First-principles data

Formula & System & Method & Remark & ε(+1/0) − E$_{VBM}$ (monoclinic ZrO$_2$) [eV] & ε(0/-1) − E$_{VBM}$ (monoclinic ZrO$_2$) [eV] \\
\hline
interstitial H near the interface of monoclinic ZrO2(001) on amorphous SiO2 & 4.7 Å into the monoclinic ZrO2 from interface 1, bonded to 1 O at charge +1, bonded to 3 Zr at charge -1 & HISS & one site in one model; a metastable level in HSE06; the H stays a proton, with its electrons on the stack's own atoms; the same calculation in HSE06 missed its lab check & 5.66 & 3.62 \\